At the MACE-MPA-0 (machine-learned potential) level, Ni₂ZrLaGe₂ (P3̄m1) shows a G_Hill of 53.42 GPa, a polycrystalline Young's modulus (Hill) of 136.3 GPa, a stiffness matrix element C11 of 206.6 GPa, a stiffness matrix element C12 of 72.04 GPa, a stiffness matrix element C13 of 57.61 GPa and a stiffness matrix element C33 of 141.9 GPa.
According to MACE-MPA-0 (machine-learned potential), Sc2GaAl3 (Pmm2) has a G_Hill of 62.86 GPa, a polycrystalline Young's modulus (Hill) of 148.7 GPa, a ν_VRH of 0.183, a longitudinal wave velocity of the polycrystalline aggregate of 6.646 km s⁻¹, a transverse sound velocity vt of the polycrystalline aggregate of 4.140 km s⁻¹ and a θD from elastic constants of 516.8 K.
According to SevenNet-0 (machine-learned potential), AlHf₂C MAX phase has a G_Hill of 56.92 GPa, a polycrystalline Young's modulus (Hill) of 149.9 GPa, a stiffness matrix element C11 of 208.7 GPa, a stiffness matrix element C12 of 86.60 GPa, a stiffness matrix element C13 of 106.8 GPa and a stiffness matrix element C33 of 213.4 GPa.
According to SevenNet-l3i5+D3(BJ) (machine-learned potential), Ga₂InAlO₆ (Cm) has a G_Hill of 43.71 GPa, a polycrystalline Young's modulus (Hill) of 107.2 GPa, a maximum phonon frequency at Γ (simulation cell) of 713.8 1/cm, an InGaO₃–AlGaO₃ mixing energy (Cmc21 endmembers as reference) of 30.20 meV/atom and a ν_VRH of 0.227.
At the SevenNet-l3i5 (machine-learned potential) level, ZnTiGe (P6̄m2) shows a G_Hill of 10.55 GPa, a polycrystalline Young's modulus (Hill) of 30.73 GPa, a stiffness matrix element C11 of 168.3 GPa, a stiffness matrix element C12 of 166.8 GPa, a stiffness matrix element C13 of 119.8 GPa and a stiffness matrix element C33 of 102.7 GPa.
According to PET-MAD-S 1.6 (machine-learned potential), Al₇P₂As₂Sb₃ (I4̄m2) has a G_Hill of 35.36 GPa, a polycrystalline Young's modulus (Hill) of 89.22 GPa, a stiffness matrix element C11 of 114.1 GPa, a stiffness matrix element C12 of 25.41 GPa, a stiffness matrix element C13 of 46.64 GPa and a stiffness matrix element C33 of 95.65 GPa.
At the GGA-PBEsol level, Rb3TaO8 (I-42m) shows a G_Hill of 14.65 GPa, a polycrystalline Young's modulus (Hill) of 38.17 GPa, a stiffness matrix element C11 of 76.12 GPa, a stiffness matrix element C12 of 24.21 GPa and a stiffness matrix element C13 of 15.28 GPa.
According to PET-OMat-S (machine-learned potential), Pb₂La₄Ca₂ON (I4/mmm) has a G_Hill of 34.98 GPa, a polycrystalline Young's modulus (Hill) of 87.64 GPa, a stiffness matrix element C11 of 93.41 GPa, a stiffness matrix element C12 of 50.84 GPa, a stiffness matrix element C13 of 37.35 GPa and a stiffness matrix element C33 of 94.72 GPa.
According to MACE-MPA-0+D3(BJ) (machine-learned potential), Al2TeSe (R3m) has a G_Hill of 16.24 GPa, a polycrystalline Young's modulus (Hill) of 41.20 GPa, a stiffness matrix element C11 of 69.09 GPa, a stiffness matrix element C12 of 23.26 GPa, a stiffness matrix element C13 of 15.97 GPa and a stiffness matrix element C33 of 35.26 GPa.
According to GGA-PBEsol, Ca₂Rb₂AsSb (P4mm) has a G_Hill of 10.76 GPa, a polycrystalline Young's modulus (Hill) of 27.46 GPa, a stiffness matrix element C11 of 42.61 GPa, a stiffness matrix element C12 of 4.93 GPa and a stiffness matrix element C13 of 14.21 GPa.
At the Hartree-Fock level, WSrCa₂O₆ (C2/m) shows a G_Hill of 51.56 GPa, a polycrystalline Young's modulus (Hill) of 134.9 GPa, a ν_VRH of 0.308, a longitudinal wave velocity of the polycrystalline aggregate of 6.000 km s⁻¹ and a transverse sound velocity vt of the polycrystalline aggregate of 3.161 km s⁻¹.
At the PET-OMat-S (machine-learned potential) level, WHf₄ (I4/m) shows a G_Hill of 30.65 GPa, a polycrystalline Young's modulus (Hill) of 83.25 GPa, a stiffness matrix element C11 of 125.8 GPa, a stiffness matrix element C12 of 82.98 GPa, a stiffness matrix element C13 of 77.47 GPa and a stiffness matrix element C33 of 154.9 GPa.